DFT results

Compound & Space group & Functional & Bulk modulus [GPa] \\
\hline
Nb5SiAs2 & I4/mcm & PBEsol & 203 \\
Ti$_3$MoCo$_2$Si$_3$ & Amm2 & PBEsol & 198 \\
LaScPd$_5$PtSi & Cm & SevenNet-l3i5 (machine-learned potential) & 132 \\
CaCu$_2$Au$_2$Al$_8$ & C2/m & MACE-MPA-0 (machine-learned potential) & 102 \\